First-principles data

Formula & Symmetry & System & experimental value & Functional & Remark & Result \\
\hline
tetragonal V$_2$O$_5$ & P4/n, no. 85 & temperature: 300 & V2O5 (Pmmn): thermal conductivity 4.4 W/(m K) (298 K) & r²SCAN+rVV10 & - & lattice thermal conductivity along c at 300 K by the Boltzmann equation in r2SCAN 2.28 W/(m K) \\
K3NaBaW3O12 & Ia-3 & - & - & r²SCAN & - & formation energy -2.48 eV/atom \\
orthorhombic Ti$_2$O$_3$ & Immm, no. 71 & - & - & r²SCAN+U with independent particles and r²SCAN+U's gap, where absorption reaches 1 per μm & 0.52 eV above the gap & photon energy at which absorption reaches 1 per μm 1.24 eV \\
orthorhombic Al$_{20}$Si$_4$P$_{15}$ & Pmma, no. 51 & - & - & r²SCAN & - & density 2.35 g/cm³; energy above competing phases 32 meV/atom; cohesive energy 4.16 eV/atom; states at Fermi level 0.06 per eV per atom \\
monoclinic NaAlSi$_6$O(CN$_2$)$_4$N$_6$ & P2$_1$, no. 4 & - & - & PBE0 & - & volume 13.5 Å³/atom \\
SrCu2Be & R-3m & - & - & r²SCAN & - & bulk modulus 60 GPa \\
rhombohedral GeO & R3, no. 146 & - & - & r²SCAN & - & density 4.86 g/cm³; energy above competing phases 184 meV/atom; cohesive energy 4.54 eV/atom \\
orthorhombic Ca$_2$OCl$_2$ & Ibam, no. 72 & (010)-oriented surface & - & r²SCAN & - & surface energy 0.42 J/m2 \\
tetragonal CuAlGeSiAs$_4$ & I$\bar{4}$, no. 82 & wavelength: 193 & - & HSE06 with independent particles, at long wavelengths & - & long-wave refractive index by independent particles on HSE06's bands 3.31; long-wave birefringence by independent particles on HSE06's bands 0.010 \\
monoclinic Cs$_3$SrSiS$_4$Br & P2$_1$/c, no. 14 & - & - & r²SCAN & - & shear modulus 7 GPa; Young's modulus 18 GPa \\
cubic In$_3$Br$_4$ & Pm$\bar{3}$m, no. 221 & without spin polarization & - & r²SCAN+rVV10 & - & volume 33.5 Å³/atom \\
Hf2Ir5Be2In & P4/mbm & - & - & r²SCAN & - & volume 14.5 Å³/atom \\
trigonal In$_3$GaSe$_4$ & P3m1, no. 156 & - & - & r²SCAN & - & net magnetic moment 0.00 μB/atom \\
orthorhombic ZnSe & Amm2, no. 38 & - & ZnSe (zincblende, F-43m): formation enthalpy -163.2 kJ/mol (300 K) & r²SCAN+rVV10 & - & formation energy -0.78 eV/atom \\
tetragonal SrMg$_{30}$NiO$_{32}$ & P4/mmm, no. 123 & - & - & Boltzmann equation in r²SCAN+U & without scattering by spins & ratio of the best direction's lattice thermal conductivity to the worst's at 300 K by the Boltzmann equation in r2SCAN+U 1.01; lattice thermal conductivity in its worst direction at 300 K by the Boltzmann equation in r2SCAN+U 16.07 W/(m K); mean lattice thermal conductivity at 300 K by the Boltzmann equation in r2SCAN+U 16.12 W/(m K); mean lattice thermal conductivity in r2SCAN+U at 300 K in grains of 20 nm 5.1 W/(m K) \\
triclinic Li$_4$MoO$_5$ & P$\bar{1}$, no. 2 & - & - & r²SCAN & - & bulk modulus 87 GPa \\
tetragonal VMnCo$_2$Sb$_2$ & P$\bar{4}$m2, no. 115 & - & - & r²SCAN & - & net magnetic moment 0.67 μB/atom \\
monoclinic Cs$_2$KGaOS$_2$ & P2$_1$/c, no. 14 & temperature: 300 & - & Boltzmann equation in the hybrid HSE06 & - & mean width of the phonons, as a share of their frequency, at 300 K by the Boltzmann equation in HSE06 8.74 % \\
cubic Zn$_4$Se$_3$S & P$\bar{4}$3m, no. 215 & - & - & r²SCANh & - & calculated least direct gap 2.63 eV; calculated band gap with spin-orbit coupling 2.52 eV; density 5.02 g/cm³; energy above competing phases 8 meV/atom \\
PaO2Br & Cmcm & - & - & DD-RSH-CAM with spin-orbit coupling & - & calculated excess of the least direct gap over the band gap by DD-RSH-CAM 0.08 eV \\
tetragonal TiNb$_4$ & I4/m, no. 87 & - & - & r²SCAN & - & net magnetic moment 0.00 μB/atom \\
tetragonal Ba$_3$NiO$_4$ & I4/mmm, no. 139 & - & - & r²SCAN+rVV10 & - & bulk modulus 96 GPa \\
cubic LiZrCoSi & F$\bar{4}$3m, no. 216 & - & - & r²SCAN & - & density 5.87 g/cm³; cohesive energy 4.71 eV/atom \\
NaRhGeO4 & P21/m & element: Na, temperature: 600, vacancies: 2 & - & PET-MAD, by classical dynamics & - & log10 of Na's tracer diffusion coefficient (or its upper limit) at 600 K with 2% of its sites empty, in dynamics under a universal potential -5.75 cm²/s; log10 of Na's ionic conductivity (or its upper limit) at 600 K with 2% of its sites empty, in dynamics under a universal potential -0.96 S/cm \\